Mn2Mo2Cr3Ru (space group Pmmm) | GGA-PBEsol (remark: doubtful) | volume: 13 Å³ per atom
orthorhombic HfWTi<sub>2</sub>Si<sub>4</sub> (hafnium tungsten titanium silicide) (space group Pmm2) | r2SCAN meta-GGA | volume: 15 Å³ per atom
cubic Co<sub>3</sub>Sb (cobalt antimonide) (space group Pm-3m) | vdW-DF-cx | volume: 12 Å³ per atom
tetragonal Ag-Ni compound Ag<sub>5</sub>Ni<sub>4</sub> (space group I4/mmm) | GGA-PBEsol | volume: 14 Å³ per atom